Calculated properties

Formula, Symmetry, System, Method, Remark, Result
yttrium scandium indium nitride (Y₂Sc₃In₂N₇), "R3m, no. 160", "Hf incorporated on the Sc sublattice (HfSc) (site 3 of 3), 1/9 substitution", r2SCAN meta-GGA, -, a 3.309 Å; length of lattice vector c 56.03 Å; average distance from the impurity site to the 6 nearest atoms 2.243 Å; volumetric strain based on volume per atom 0.008 %
Ga₂CuIr₂FeHf₂, "P-4m2, no. 115", -, DFT (PBEsol), "doubtful: the k-mesh, or the interpolation on it, may be too coarse", a 4.326 Å; length of lattice vector c 6.293 Å
Nb-Cu-Zn compound Nb₂CuZn₃, "P6₃/mmc, no. 194", -, r2SCAN meta-GGA, -, a 5.030 Å; length of lattice vector c 7.907 Å
V₃WSeTe₇, "R3m, no. 160", -, r2SCAN+rVV10, -, a 3.564 Å; length of lattice vector c 82.58 Å
Ga₃In₅Te₂Se₆, "P1, no. 1", "Cd incorporated on the In sublattice (CdIn) (site 1 of 5), 1/10 substitution", r2SCAN+D3(BJ), -, a 4.028 Å; unit-cell parameter b 8.611 Å; length of lattice vector c 13.89 Å; average distance from the impurity site to the 4 nearest atoms 2.678 Å; volumetric strain based on volume per atom -0.900 %
Al₃InP₃As, "Amm2, no. 38", "Sb incorporated on the P sublattice (SbP) (next to 3 Al and 1 In), 1/12 substitution", r2SCAN meta-GGA, -, a 4.005 Å; unit-cell parameter b 8.040 Å; length of lattice vector c 11.34 Å; average distance from the impurity site to the 4 nearest atoms 2.632 Å; volumetric strain based on volume per atom 2.212 %
Si₇C₄Ge₃, "P1, no. 1", "P incorporated on the C sublattice (PC) (site 1 of 4), 1/8 substitution", DFT (PBEsol), -, a 3.112 Å; unit-cell parameter b 4.732 Å; length of lattice vector c 13.69 Å; average distance from the impurity site to the 4 nearest atoms 2.281 Å; volumetric strain based on volume per atom 1.343 %
Ta-In compound Ta₃In, "Pm-3n, no. 223", -, r2SCAN meta-GGA, -, a 5.298 Å
gamma-titanium aluminide, "P4/mmm, no. 123", "Rh incorporated on the Ti sublattice (RhTi), x_Rh = 25%", r2SCAN meta-GGA, -, a 2.777 Å; length of lattice vector c 4.009 Å; average distance from the impurity site to the 12 nearest atoms 2.796 Å; volumetric strain based on volume per atom -3.742 %
AcLi₂BS₄, "I-42m, no. 121", "Ba incorporated on the Ac sublattice (BaAc), 1/4 substitution", r2SCAN meta-GGA, -, a 6.385 Å; length of lattice vector c 7.555 Å; average distance from the impurity site to the 8 nearest atoms 3.182 Å; volumetric strain based on volume per atom 1.423 %
Cu2Si, P-62m, -, r2SCAN meta-GGA, -, a 6.901 Å; length of lattice vector c 2.625 Å
Sc₆SeS₅, "C2/m, no. 12", "O incorporated on the S sublattice (OS) (site 2 of 3), 1/20 substitution", r2SCAN meta-GGA, -, a 6.399 Å; unit-cell parameter b 11.10 Å; length of lattice vector c 6.401 Å; average distance from the impurity site to the 6 nearest atoms 2.413 Å; volumetric strain based on volume per atom -1.551 %